r2SCAN predicts that Y2CuAu [P2_1/m] has an ε″ (interband, 0.5 eV) of 82, an ε″ (interband, 0.75 eV) of 55, an ε″ (interband, 1 eV) of 38, an ε″ (interband, 1.25 eV) of 30, an ε″ (interband, 1.5 eV) of 22 and an ε″ (interband, 2 eV) of 12.
r2SCAN gives Pb2UO5 [C2/c] a ⟨V_Bader⟩(Pb) of 22.5 Å³, a ⟨V_Bader⟩(U) of 14.4 Å³ and a ⟨V_Bader⟩(O) of 14.9 Å³.
r2SCAN+rVV10 predicts that Cs2Rb2BeSb2 [R-3m] has a formation energy from the elements of -0.5 eV per atom.
r2SCAN+rVV10 shifted to the HSE06 gap gives C12H12CdN4O5S [P-1] a refractive index n (λ → ∞) of 1.74, an optical permittivity ε_opt of 3.02, a refractive index at 589 nm of 1.78, a long-wavelength refractive-index anisotropy of 0.202, a birefringence value (Δn) at λ = 589 nm of 0.236 and an Abbe number V_d of 22.
r2SCAN gives the 193Ir Mössbauer spectrum of LaIrP [I41md] an Ir IS vs. Ir metal of 0.62 mm/s.
r2SCAN predicts that Li2B12H12 [P2_1/c] has a formation energy from the elements of -0.3 eV per atom.
r2SCAN+rVV10 gives CaCuScTe3 [Pnma] a main component V_zz of the EFG tensor at Ca of -0.85 ×10²¹ V/m², a η_Q(Ca) of 0.05, a modulus of the calcium nuclear quadrupole coupling e²Qq/h of 0.842 MHz, a highest nuclear quadrupole resonance frequency of calcium of 0.180 MHz, a main component V_zz of the EFG tensor at Cu of -0.69 ×10²¹ V/m² and a η_Q(Cu) of 0.40.
r2SCAN+U predicts that Cs2LiCeCl6 elpasolite has a spin splitting between the valence band edges of 2.11 eV and an opposite-spin conduction band edge above the CBM of 0.86 eV.
r2SCAN+U predicts that Cs2Co2PaO6 [P2_1/m] has an electron effective mass along [010] of 3.8 m₀.
r2SCAN predicts that Ti4PdAl [P4/mmm] has a DOS at the Fermi level of 0.61 per eV per atom.
r2SCAN+rVV10 predicts that KNaPuSe3 [P2_1/m] has a saturation magnetic polarisation J_s of 0.28 T.
r2SCAN predicts that CaAu2Zn2 [P4/nmm] has an average partial charge on calcium by Bader partitioning of 1.48 e, an average partial charge on gold by Bader partitioning of -1.01 e and an average partial charge on zinc by Bader partitioning of 0.27 e.
r2SCAN predicts that Sr3Au3Al [C2/m] has a ⟨V_Bader⟩(Sr) of 21.1 Å³, a ⟨V_Bader⟩(Au) of 38.4 Å³ and a ⟨V_Bader⟩(Al) of 13.9 Å³.
r2SCAN gives Li2Si3O7 [Pbcm] a ΔE(VB1–VB2) of 0.00 eV.
r2SCAN shifted to the HSE06 gap with spin–orbit coupling gives Li2ScNpO6 [R3] a refractive index n (λ → ∞) of 2.18, an optical permittivity ε_opt of 4.73, a refractive index at 589 nm of 2.29, a long-wavelength refractive-index anisotropy of 0.003, a birefringence value (Δn) at λ = 589 nm of 0.008 and a direct absorption onset at α = 1 μm⁻¹ of 2.71 eV.
r2SCAN gives YIr3Ge2 [P6/mmm] a calculated band gap in the presence of spin-orbit coupling of 0.00 eV.
r2SCAN gives LiPdGa [P-3m1] a palladium 4d density of states at the Fermi energy per eV per palladium atom of 0.20, a gallium 4s density of states at the Fermi energy per eV per gallium atom of 0.090 and a gallium 4p density of states at the Fermi energy per eV per gallium atom of 0.46.
r2SCAN+rVV10 shifted to the HSE06 gap gives MoSe4Br [P-1] a refractive index n (λ → ∞) of 3.07, an optical permittivity ε_opt of 9.41, a refractive index at 589 nm of 3.71, a long-wavelength refractive-index anisotropy of 0.564, a birefringence value (Δn) at λ = 589 nm of 1.033 and a direct absorption onset at α = 1 μm⁻¹ of 2.09 eV.
r2SCAN+rVV10 predicts that Cs2RbAu3Bi2 [R-3m] has an electron density-of-states effective mass of 0.50 m₀, an effective density of states in the conduction band at room temperature of 8.8e+18 per cm³, an energy of the next conduction band above the lowest one of 0.42 eV, a hole effective mass m_h* of 0.60 m₀, a DOS effective mass m*_DOS (holes) of 2.5 m₀ and an effective density of states for holes at room temperature of 1e+20 per cm³.
r2SCAN predicts that Ag2Zn8Al [C2/m] has an ε″ (interband, 3 eV) of 9.6 and an ε″ (interband, 5 eV) of 2.2.
r2SCAN+rVV10 predicts that BaPbBr4 [P4/mmm] has a volume per atom of 35 Å³/atom.
r2SCAN gives Fe2Pt [Immm] a 3d orbital population per Fe atom (occupied states) of 6.6, a mean energy of the filled iron 3d states measured from the Fermi level of -3.14 eV, a 5d orbital population per Pt atom (occupied states) of 9.0 and a mean energy of the filled platinum 5d states measured from the Fermi level of -3.98 eV.
r2SCAN predicts that AgVF6 [R-3m] has a main component V_zz of the EFG tensor at Ag of 2.87 ×10²¹ V/m², a η_Q(Ag) of 0.00, a main component V_zz of the EFG tensor at V of -0.40 ×10²¹ V/m², a η_Q(V) of 0.00, a modulus of the vanadium nuclear quadrupole coupling e²Qq/h of 0.504 MHz and a highest nuclear quadrupole resonance frequency of vanadium of 0.108 MHz.
r2SCAN shifted to the HSE06 gap gives Na3Ca2SbO6 [Fddd] a direct absorption onset at α = 1 μm⁻¹ of 4.88 eV, a calculated absorption threshold measured from the band-gap energy of 0.32 eV, a direct absorption onset at α = 10 μm⁻¹ of 5.42 eV, an α at 589 nm (direct transitions only) of 0.00 per μm and a η_max of an ideal 0.5 μm thick solar cell (direct transitions only) of 0.0 %.
r2SCAN shifted to the HSE06 gap predicts that Ac2CuAlO6 [P4/mmm] has an ordinary-ray index of refraction at a wavelength of 589 nm of 3.71 and an index of refraction along c at a wavelength of 589 nm of 2.54.
r2SCAN+rVV10 predicts that BiSb [R3m] has an absorption cross section per particle volume (C_abs/V) for a small sphere immersed in water, 400 to 700 nm of 6.5 μm²/μm³ and an absorption cross section per particle volume (C_abs/V) for a small sphere immersed in water, 700 to 1350 nm of 2.0 μm²/μm³.
r2SCAN predicts that LiAcMn2H8 [R-3] has an absolute value of the spin moment μ_S at the Mn site (SOC included) of 3.30 Bohr magnetons.
r2SCAN predicts that Hf4NiCu [P4/mmm] has a shear modulus of 59.0 GPa, a tensile modulus of 154 GPa, a lateral contraction ratio ν of 0.30, a density ρ of 12.8 g/cm3, a bulk modulus under hydrostatic loading of 131 GPa and a universal anisotropy factor A_U of 0.30.
r2SCAN+U gives Ba4Mn3HfO12 [R-3m] an average partial charge on barium by Bader partitioning of 1.61 e, an average partial charge on manganese by Bader partitioning of 1.96 e, an average partial charge on hafnium by Bader partitioning of 2.66 e and an average partial charge on oxygen by Bader partitioning of -1.25 e.
r2SCAN predicts that RbAg3SeS [C2/m] has a hole effective mass along b of 0.23 m₀, a hole mass 9° off the bc-plane normal of 3.7 m₀ and a hole eff. mass (9° from c) of 8.9 m₀.
r2SCAN predicts that K3ReO4 [I-42m] has a main component V_zz of the EFG tensor at Re of 70.5 ×10²¹ V/m², a η_Q(Re) of 0.00, a modulus of the rhenium nuclear quadrupole coupling e²Qq/h of 3307 MHz, a highest nuclear quadrupole resonance frequency of rhenium of 992 MHz, a main component V_zz of the EFG tensor at O of 6.90 ×10²¹ V/m² and a η_Q(O) of 0.02.
r2SCAN predicts that C40 VSi2 [P6_422] has a ⟨V_Bader⟩(V) of 9.6 Å³ and a ⟨V_Bader⟩(Si) of 13.9 Å³.